Calculated properties

* the aqueous conversion of [Ge(C4H4O6)(OH)2(H2O)] (trigonal bipyramidal, singlet, ligand bound by 1 alcohol O and 1 carboxyl O, protonated at alcohol O and carboxyl O) to [Ge(C4H5O6)(OH)3] (tetrahedral, singlet, ligand bound by 1 alcohol O, protonated at alcohol O and carboxyl O ×2), balanced by liquid water; ligand, in any protonation state: L-tartrate: ωB97M-V/SMD//B3LYP-D4 with 12 explicit outer waters and a learned potential's vibrations (remark: not checked against measurements; unsure by about 10 kJ/mol) standard Gibbs energy change at 25 °C 31.0 kJ/mol
* aqueous conversion of [VO2(C4H6O6)(H2O)3]⁺ (distorted octahedral, singlet, ligand bound by 1 carboxyl O, protonated at alcohol O ×2 and carboxyl O ×2) to [VO(C4H5O6)(OH)(H2O)2]⁺ (octahedral, singlet, ligand bound by 1 alcohol O and 1 carboxyl O, protonated at alcohol O and carboxyl O ×2), balanced by liquid water; ligand, in any protonation state: L-tartrate: ωB97M-V/SMD//B3LYP-D4 with no outer waters (remark: not checked against measurements) standard Gibbs energy change at 25 °C -16.0 kJ/mol
* aqueous conversion of [Si(C4H3O6)(OH)3]²⁻ (trigonal bipyramidal, singlet, ligand bound by 1 alcohol O and 1 carboxyl O, protonated at alcohol O) to [Si(C4H3O6)(OH)3]²⁻ (tetrahedral, singlet, ligand bound by 1 alcohol O, protonated at alcohol O), ligand, in any protonation state: L-tartrate: ωB97M-V/SMD//B3LYP-D4 with 12 explicit outer waters and a learned potential's vibrations (remark: not checked against measurements; unsure by about 10 kJ/mol) standard Gibbs energy change at 25 °C 32.0 kJ/mol
* aqueous conversion of [Te(OH)3(H2O)2]⁺ (square pyramidal, singlet) to [Te(OH)3(H2O)3]⁺ (octahedral, singlet), balanced by liquid water: ωB97M-V/SMD//B3LYP-D4 with 12 explicit outer waters and a learned potential's vibrations (remark: not checked against measurements; unsure by about 10 kJ/mol) standard Gibbs energy change at 25 °C 11.0 kJ/mol